Simulation summary

When PdPt2Cu (space group P4/mmm, No. 123) is calculated with RPA@r²SCAN, the Pd3Cu–Pt3Cu mixing energy (Pm-3m endmembers as reference) is 4.925 meV/atom.